Q: What does hybrid DFT (HSE06) give for Ga2Al2BAs5 (R3m)?
A: The computed widest gap near the Fermi level is 0.893 eV and the computed gap between filled and empty levels is 0.893 eV.